DFT results

Task: estimate the DFT-r2SCAN result for BaRh2AsP in I4mm (remark: metallic, and in good metals electrons carry most of the heat).
Answer: electronic thermal conductivity by Wiedemann Franz at 300 K 18 W/(m K), bulk over shear modulus 1.92, longitudinal sound speed 4.54 km/s, transverse sound speed 2.52 km/s, mean sound speed 2.80 km/s, Debye temperature 304 K and minimum lattice thermal conductivity 0.71 W/(m K)

Q: What does DFT-r2SCAN give for Cu5Au4Al intermetallic in P-1?
A: The calculated band gap with spin-orbit coupling is 0.00 eV.

Q: What does DFT-r2SCAN give for the yttrium rhodium antimonide YRh2Sb2 in P4/nmm?
A: The states at the Fermi level is 0.49 per eV per atom.

Q: What does r²SCAN + spin-orbit coupling give for CuGaTeSe in Cc?
A: The valence split off energy is 0.34 eV, the valence spin splitting is 8 meV, the valence spin splitting coefficient α is 0.59 eV Å, the conduction spin splitting is 9 meV and the conduction spin splitting coefficient α is 0.73 eV Å.

Task: estimate the DFT-r2SCAN result for Sc3Zr2Sb3 in P63/mcm.
Answer: mean Bader charge (Sc) 1.33 e, mean Bader charge (Zr) 0.94 e and mean Bader charge (Sb) -1.96 e

Q: What does DFT-r2SCAN give for RuAl4 intermetallic in Cm?
A: The elastic constant (C11) is 259 GPa, the elastic constant (C12) is 99.5 GPa, the elastic constant (C13) is 69.7 GPa, the elastic constant (C22) is 201 GPa, the elastic constant (C23) is 84.7 GPa and the elastic constant (C33) is 255 GPa.

Q: What does DFT-HSE06 give for K4Eu2UGe4O16 in P-1?
A: The calculated band gap is 3.59 eV.

Q: What does DFT-r2SCAN give for the copper vanadium oxide CuV4O11 in Cm?
A: The magnetisation is 0.063 T.

Task: estimate the r²SCAN+rVV10 result for the potassium bismuth sulfide K2Bi8S13 in C2/m.
Answer: energy above hull 0.0 meV/atom, cohesive energy 3.33 eV/atom, density 5.85 g/cm³ and formation energy with spin-orbit coupling -0.517 eV/atom

Q: What does DFT-r2SCAN give for K2NbSi6O15 in P-1?
A: The electron density of states mass is 11 m_e, the effective density of conduction states at 300 K is 9e+20 per cm³, the distance to the next conduction band of its spin is 0.04 eV, the distance to the conduction bottom of the other spin is 0.48 eV, the hole mass is 24 m_e and the hole density of states mass is 10 m_e.

Task: estimate the DFT-r2SCAN result for the potassium rhenium fluoride KReF6 in R-3m.
Answer: other spins edge below the valence band top 3.50 eV and other spins edge above the conduction band bottom 0.82 eV

Q: What does r²SCAN shifted to the HSE06 gap give for the magnesium chromium hafnium sulfide MgCr2HfS6 in R3?
A: The refractive index at long wavelengths is 2.94, the electronic permittivity is 8.65, the refractive index at 589 nm is 3.70, the birefringence at long wavelengths is 0.074, the birefringence at 589 nm is 0.946 and the onset of direct absorption at 1 per μm is 1.84 eV.

Q: What does DFT-r2SCAN give for TiNi3Zn2 intermetallic in P-3m1?
A: The plasma frequency is 3.26 eV, the rms Fermi velocity is 3.11 ×10⁵ m/s, the resistivity times mean free path is 15.2 ×10⁻¹⁶ Ω m², the lowest plasma frequency is 2.44 eV, the highest plasma frequency is 3.60 eV and the resistivity times mean free path along best axis is 12.5 ×10⁻¹⁶ Ω m².

Task: estimate the DFT-HSE06 result for AgNb(PO4)2 in C2/m.
Answer: calculated least direct gap 3.05 eV and calculated band gap with spin-orbit coupling 2.94 eV

Q: What does DFT-r2SCAN give for Rb2Ga2As2O7 in P-3m1?
A: The mean electron mass is 1.80 m_e.

Q: What does r²SCAN+rVV10 give for the silver hafnium iodide Ag2HfI8 in C2/m?
A: The energy of formation is -0.50 eV/atom.

Q: What does DFT-r2SCAN give for YNiZn4 intermetallic in P-6m2?
A: The unscreened plasma energy of free electrons is 4.74 eV, the least unscreened plasma energy over polarisations is 4.36 eV, the lowest plasmon is 12.83 eV, the plasmonic quality −ε1/ε2 at 633 nm is 0.20, the sunlight absorbed by an opaque piece is 38 % and the daylight through a 10 nm film is 31 %.

Q: What does DFT-r2SCAN give for Y8Sn5Bi in I-4?
A: The nearest neighbours (Y–Sn) is 3.07 Å and the nearest neighbours (Y–Bi) is 3.14 Å.

Task: estimate the DFT-r2SCAN result for BaPdSn6 intermetallic in P4/mmm.
Answer: absorption of a small sphere in water (400 to 700 nm) 12 μm²/μm³ and absorption of a small sphere in water (700 to 1350 nm) 4.3 μm²/μm³

Task: estimate the DFT-r2SCAN result for Li2Mg2NiIrSn2 in P-4m2.
Answer: resistivity times mean free path along worst axis 15.7 ×10⁻¹⁶ Ω m²

Q: What does DFT-r2SCAN give for the indium gallium fluoride InGaF4 in Cmcm?
A: The electron mass (along b) is 0.42 m_e, the electron mass (along a) is 0.64 m_e and the electron mass (along c) is 0.71 m_e.

Task: estimate the DFT-r2SCAN result for Hf3Pd2CuAl3 intermetallic in P-62m (remark: metallic, and in good metals electrons carry most of the heat).
Answer: bulk over shear modulus 2.80, longitudinal sound speed 4.75 km/s, transverse sound speed 2.34 km/s, mean sound speed 2.62 km/s, Debye temperature 304 K and minimum lattice thermal conductivity 0.80 W/(m K)

Task: estimate the r²SCAN+rVV10 shifted to the HSE06 gap result for LaI2F in R3m.
Answer: refractive index at long wavelengths 2.08, electronic permittivity 4.33, refractive index at 589 nm 2.16, birefringence at long wavelengths 0.058, birefringence at 589 nm 0.065 and Abbe number 19

Q: What does r²SCAN+rVV10 give for Hg4Br in C2/m?
A: The absorption of a small sphere in water (400 to 700 nm) is 13 μm²/μm³ and the absorption of a small sphere in water (700 to 1350 nm) is 4.5 μm²/μm³.